HgZnSSe (Pm), (010) surface, 18.1 Å film
functional: HSE06
surface formation energy: 0.19 J/m2

VTaSi (No. 62), (001) slab, 11.8 Å thick film
functional: r2SCAN+SOC
remark: doubtful: it includes the strain energy of another functional's geometry
surface formation energy: 3.01 J/m2

ordered In₀.₈Ga₀.₂Te (No. 71), (010) slab, 12.3 Å thick film
functional: HSE06
remark: doubtful: it includes the strain energy of another functional's geometry
surface formation energy: 0.14 J/m2

Cu2GaAsSe4 (I-42m), (100) surface, 11.4 Å film
functional: HSE06
remark: doubtful: it includes the strain energy of another functional's geometry
surface formation energy: 0.55 J/m2

MnCr₅ (No. 12), (110) slab, 10.6 Å thick film
functional: PET-OMat-S (machine-learned potential)
surface formation energy: 3.30 J/m2

Rh₂Ta (No. 62), (001) slab, 12.3 Å thick film
functional: r²SCAN
surface formation energy: 2.42 J/m2

Rh₅Hf₄Sc (No. 123), (101) slab, 12.6 Å thick film
functional: PET-MAD-S 1.6 (machine-learned potential)
surface formation energy: 2.33 J/m2

Ti2MoGe2 (P4/mbm), (100) surface, 13.2 Å film
functional: PBEsol
surface formation energy: 2.40 J/m2

In5As2Sb3 (R-3m), (11-20) surface, 6.1 Å film
functional: r²SCAN
remark: doubtful: it includes the strain energy of another functional's geometry
surface formation energy: 0.48 J/m2

RhCaP (No. 109), (100) slab, 8.2 Å thick film
functional: r2SCAN+SOC
remark: doubtful: it includes the strain energy of another functional's geometry
surface formation energy: 1.21 J/m2

Zn₂IrMg₂ (No. 15), (001) slab, 6.6 Å thick film
functional: PBEsol
surface formation energy: 1.32 J/m2

TaTiC₂ (No. 164), (101̄0) slab, 3.6 Å thick film
functional: SevenNet-l3i5 (machine-learned potential)
surface formation energy: 2.56 J/m2

Fe2CoNi3 (Cmmm), (100) surface, 6.9 Å film
functional: PBEsol
surface formation energy: 2.80 J/m2

BiSn₂Zn (No. 160), (112̄0) slab, 4.4 Å thick film
functional: PBEsol
surface formation energy: 0.39 J/m2

Al₂Zn₂Ca (No. 139), (100) slab, 4.1 Å thick film
functional: HISS
remark: doubtful: it includes the strain energy of another functional's geometry
surface formation energy: 1.10 J/m2

AgMoZr₆ (No. 12), (100) slab, 11.6 Å thick film
functional: BEEF-vdW
remark: doubtful: it includes the strain energy of another functional's geometry
surface formation energy: 1.62 J/m2

MnBa₃Sb₂O₆ (No. 164), (101̄0) slab, 10.0 Å thick film
functional: r²SCAN
surface formation energy: 0.54 J/m2

Al₅Cu₂AgCo₂ (No. 8), (010) slab, 8.0 Å thick film
functional: HSE12s
remark: doubtful: it includes the strain energy of another functional's geometry
surface formation energy: 1.55 J/m2

Rh₅W (No. 38), (010) slab, 8.2 Å thick film
functional: r²SCAN
surface formation energy: 2.88 J/m2

LaNiAu2 (Cmcm), (001) surface, 15.0 Å film
functional: r2SCAN+rVV10
surface formation energy: 1.51 J/m2

PdTa₄ (No. 69), (010) slab, 9.0 Å thick film
functional: OFR2
remark: doubtful: it includes the strain energy of another functional's geometry
surface formation energy: 2.40 J/m2

InZnRhSr (No. 160), (112̄0) slab, 6.6 Å thick film
functional: PBEsol
surface formation energy: 0.93 J/m2

CeTeCl (No. 129), (100) slab, 6.6 Å thick film
functional: PBEsol
surface formation energy: 0.48 J/m2

Nb₂TiGe₆ (No. 21), (001) slab, 13.5 Å thick film
functional: PBEsol
surface formation energy: 2.08 J/m2